Simulation summary

Nb (Im-3m), interstitial H at the 1/2⟨111⟩ edge dislocation, Burgers vector 1/2⟨111⟩, line along ⟨112⟩, glide plane (110), one defect per 8.0 Å of line / RPBE on PBEsol geometries (remark: the same calculation in r2SCAN missed its lab check in other metals) / E_b to the dislocation, positive if attractive: 0.16 eV
silicon carbide (P6₃mc), interstitial H at the core of the basal 30° Shockley partial dislocation with C core atoms, 4H polytype, Burgers vector 1/3⟨1-100⟩, line along ⟨11-20⟩, glide plane (0001), core structure: glide set, with its core atoms paired along the line, one defect per 12.3 Å of line / r2SCAN meta-GGA (remark: this method missed its lab check in Si; the core shifts or is rebuilt, so it depends on the defects' spacing) / defect–dislocation interaction energy, attraction counted as positive, Fermi energy 0.44 eV above the valence band edge: 2.01 eV / defect–dislocation interaction energy, attraction counted as positive, Fermi energy 1.85 eV above the valence band edge: 2.95 eV
molybdenum (Im3̄m), substitutional Zn on the Mo site at the 1/2⟨111⟩ 71° mixed dislocation, b = 1/2⟨111⟩, line direction ⟨111⟩, slip plane (110), defect spacing of 8.1 Å along the line / r2SCAN on PBEsol geometries (remark: this method missed its lab check in other metals) / E_b to the dislocation, positive if attractive: 0.74 eV
GaAs (F-43m), Mn on Ga's site at the Ga core of the 90° Shockley partial, Burgers vector 1/6⟨112⟩, line along ⟨110⟩, glide plane (111), core structure: glide set, with the double-period reconstruction, one defect per 16.0 Å of line / dielectric-dependent r2SCAN hybrid on r2SCAN geometries (remark: the same calculation in r2SCAN missed its lab check in Si; includes the potential of a charged line, which depends on the cell) / segregation energy from the bulk (charge state -1) to the dislocation core (charge state +1), Fermi level at mid-gap, sign chosen so that positive means attraction: 0.17 eV
carbon (Fd3̄m), O_C at the 90° Shockley partial, Burgers vector 1/6⟨112⟩, line along ⟨110⟩, glide plane (111), core structure: glide set, with the double-period reconstruction, one defect per 10.1 Å of line / dielectric-dependent r2SCAN hybrid on r2SCAN geometries (remark: the same calculation in r2SCAN missed its lab check in Si) / defect–dislocation binding energy for q = 0, positive for attraction: 3.13 eV
germanium (Fd3̄m), interstitial oxygen atom at a 90° Shockley partial dislocation, Burgers vector 1/6⟨112⟩, line along ⟨110⟩, glide plane (111), core structure: glide set, with the double-period reconstruction, one defect per 16.1 Å of line / HSE06 on r2SCAN geometries (remark: the same calculation in r2SCAN missed its lab check in Si; an electronic state is unsure) / defect–dislocation binding energy for q = 0, positive for attraction: 0.98 eV
Si (Fd-3m), interstitial S at the 90° Shockley partial, Burgers vector 1/6⟨112⟩, line along ⟨110⟩, glide plane (111), core structure: glide set, with the double-period reconstruction, one defect per 15.4 Å of line / HSE06 on r2SCAN geometries (remark: the same calculation in r2SCAN missed its lab check) / defect–dislocation interaction energy, attraction counted as positive, Fermi energy 0.09 eV above the valence band edge: 1.87 eV / defect–dislocation interaction energy, attraction counted as positive, Fermi energy 0.97 eV above the valence band edge: 1.87 eV
iridium (Fm3̄m), ruthenium replacing iridium at the pure edge (1/2)⟨110⟩ dislocation, b = 1/2⟨110⟩, line direction ⟨112⟩, slip plane (111), defect spacing of 9.4 Å along the line / r2SCAN on PBEsol geometries (remark: this method missed its lab check in other metals) / E_b to the dislocation, positive if attractive: 0.08 eV
ruthenium (P6₃/mmc), In at an Ru lattice site, (0001)⟨11-20⟩ edge dislocation,, Burgers vector b = 1/3⟨11-20⟩, dislocation line ∥ ⟨1-100⟩, glide plane (0001), defect spacing along the line 9.3 Å / r2SCAN on PBEsol geometries (remark: this method missed its lab check in other metals) / E_b to the dislocation, positive if attractive: 2.09 eV
Co (P63/mmc), W on Co's site at the prismatic ⟨a⟩ edge dislocation, Burgers vector 1/3⟨11-20⟩, line along [0001], glide plane (1-100), one defect per 8.2 Å of line / RPBE (remark: the same calculation in r2SCAN missed its lab check in other metals) / E_b to the dislocation, positive if attractive: 0.36 eV
rhodium (Fm3̄m), boron interstitial at an edge dislocation with Burgers vector b = 1/2⟨110⟩, b = 1/2⟨110⟩, line direction ⟨112⟩, slip plane (111), defect spacing of 9.3 Å along the line / r2SCAN on PBEsol geometries (remark: this method missed its lab check in other metals) / E_b to the dislocation, positive if attractive: 0.79 eV
GaN (P63mc), H on N's site at the threading edge (a-type) dislocation, Burgers vector 1/3⟨11-20⟩, line along [0001], glide plane (1-100), core structure: 5/7 ring, one defect per 10.4 Å of line / HSE06 on r2SCAN geometries (remark: the same calculation in r2SCAN missed its lab check in Si) / binding energy to the dislocation, positive if they attract, Fermi level 51% of the way up the gap, charge 0 at the core and +2 in the bulk: 4.33 eV / defect–dislocation binding energy for q = 0, positive for attraction: 5.62 eV